formula  space group  method  remark  directionally averaged hole effective mass (harmonic mean) [m_0]
beta-N₄Sn₃  P6₃/m  LAK  doubtful  2.690
PbS₄Si  I4̄  PBE  -  0.649